Calculated properties

We ran PBEsol on the (0001) surface of Sc2Pd2Sn (R-3m) (14.7 Å film) and found that its E_vac − EF is 2.98 eV.
We ran r²SCAN on Ni₈Ti(100) (I4/mmm, #139) (11.1-Å-thick slab) and found that its E_vac − EF is 4.57 eV.
We ran HSE06 on GaNi₃Mn(110) (C2/c, #15) (7.8-Å-thick slab) (remark: doubtful) and found that its E_vac − EF is 4.33 eV.
When In₄Ag(001) (I4/m, #87) (4.9-Å-thick slab) is calculated with r²SCAN (remark: doubtful), the E_vac − EF is 4.22 eV.